Simulation summary

| crystal | space group | theory | mixing enthalpy with respect to P4/mmm CrPt2Ni and P4/mmm CrPt2Pd [meV atom⁻¹] | Poisson's ratio (Voigt–Reuss–Hill average) | polycrystalline longitudinal elastic wave velocity vl [km s⁻¹] | shear sound speed (polycrystalline) [km s⁻¹] | Debye characteristic temperature from elastic data [K] |
|---|---|---|---|---|---|---|---|
| Cr2Pt4NiPd | I4/mmm | PBEsol | 14.10 | 0.298 | 4.981 | 2.672 | 370.4 |